A neutral Ge vacancy (3-fold site) in La3Pt4Ge4 (Immm) (33-atom cell) was studied in r2SCAN, where its avg. 1NN radial relaxation around the defect (+ outward, − inward) equals 0.011 angstrom and its maximum host-atom displacement Δr_max equals 0.132 angstrom.
A neutral Rh-on-Y antisite defect (next to 3 Mg, 12 Rh and 1 Y) in MgY3Rh8 (Cm, monoclinic) (supercell of 36 atoms) was studied in r2SCAN, where its avg. 1NN radial relaxation around the defect (+ outward, − inward) equals -0.102 angstrom and its maximum host-atom displacement Δr_max equals 0.356 angstrom.
Within r2SCAN, a neutral Zn vacancy (4-fold site) in Sr2Pd4Zn3Al (P-4m2, tetragonal) (supercell of 30 atoms) is found to have an avg. 1NN radial relaxation around the defect (+ outward, − inward) of -0.116 angstrom and a maximum host-atom displacement Δr_max of 0.119 angstrom.
Within r2SCAN, a neutral Sc vacancy in ScTaFe4 (F-43m, cubic) (supercell of 24 atoms) is found to have an avg. 1NN radial relaxation around the defect (+ outward, − inward) of -0.055 angstrom and a maximum host-atom displacement Δr_max of 0.159 angstrom.
Within r2SCAN, a neutral S vacancy (next to 1 Mg and 3 Zn) in MgZn3S2Se2 (R3m) (32-atom cell) is found to have an avg. 1NN radial relaxation around the defect (+ outward, − inward) of -0.186 angstrom and a maximum host-atom displacement Δr_max of 0.970 angstrom.
A neutral Au vacancy (site 3 of 3) in Au8Al (C2/m, monoclinic) (supercell of 27 atoms) was studied in PBEsol, where its avg. 1NN radial relaxation around the defect (+ outward, − inward) equals -0.083 angstrom and its maximum host-atom displacement Δr_max equals 0.235 angstrom.
A neutral B-on-Ni antisite defect in HfNi2B2 (I4/mmm, tetragonal) (supercell of 25 atoms) was studied in r2SCAN, where its avg. 1NN radial relaxation around the defect (+ outward, − inward) equals -0.058 angstrom and its maximum host-atom displacement Δr_max equals 0.064 angstrom.
A neutral Pt vacancy in Pt6ZnSb (Fm-3m) (32-atom cell) was studied in r2SCAN, where its avg. 1NN radial relaxation around the defect (+ outward, − inward) equals -0.068 angstrom and its maximum host-atom displacement Δr_max equals 0.179 angstrom.
Within r2SCAN, a neutral Hg vacancy (site 1 of 2) in Hg3Zn4S7 (I-4m2, tetragonal) (supercell of 28 atoms) is found to have an avg. 1NN radial relaxation around the defect (+ outward, − inward) of -0.090 angstrom and a maximum host-atom displacement Δr_max of 0.114 angstrom.
Within PBEsol, a neutral Ga-on-Pt antisite defect in Zr4PtGa3 (Pmm2, orthorhombic) (supercell of 32 atoms) is found to have an avg. 1NN radial relaxation around the defect (+ outward, − inward) of 0.033 angstrom and a maximum host-atom displacement Δr_max of 0.074 angstrom.
A neutral Co vacancy (site 3 of 3) in TaMoCo5Al (Amm2, orthorhombic) (supercell of 32 atoms) was studied in r2SCAN, where its avg. 1NN radial relaxation around the defect (+ outward, − inward) equals -0.076 angstrom and its maximum host-atom displacement Δr_max equals 1.024 angstrom.
Within r2SCAN, a neutral Cu-on-Ni antisite defect (next to 2 Cu and 10 Ni) in Ni8Cu (I4/mmm, tetragonal) (supercell of 27 atoms) is found to have an avg. 1NN radial relaxation around the defect (+ outward, − inward) of 0.010 angstrom and a maximum host-atom displacement Δr_max of 0.020 angstrom.
Within rVV10, a neutral Se-on-Te antisite defect (next to 1 Ga and 2 In) in InGa7Te2Se6 (P1, triclinic) (supercell of 32 atoms) is found to have an avg. 1NN radial relaxation around the defect (+ outward, − inward) of -0.041 angstrom and a maximum host-atom displacement Δr_max of 0.058 angstrom.
Within r2SCAN, a neutral Sb-on-Y antisite (next to 1 Ge, 2 Sb and 3 Se) in Y6Ge2SbSe3 (P-1) (36-atom cell) is found to have an avg. 1NN radial relaxation around the defect (+ outward, − inward) of 0.069 angstrom and a maximum host-atom displacement Δr_max of 0.159 angstrom.
Within r2SCAN, a neutral vanadium-on-Ni antisite defect (next to 2 Ni, 4 V and 6 Zr) in ZrVNi (Amm2, orthorhombic) (supercell of 36 atoms) is found to have an avg. 1NN radial relaxation around the defect (+ outward, − inward) of 0.014 angstrom and a maximum host-atom displacement Δr_max of 0.126 angstrom.
Within r2SCAN, a neutral Si vacancy (site 4 of 6) in Si6GeSn5 (Cm, monoclinic) (supercell of 36 atoms) is found to have an avg. 1NN radial relaxation around the defect (+ outward, − inward) of -0.470 angstrom and a maximum host-atom displacement Δr_max of 1.922 angstrom.